Simulation summary

Q: What does DFT-r2SCAN give for a (110)-oriented TaHf2C3 surface (space group I4/mmm, #139)?
A: The work function φ is 3.50 eV.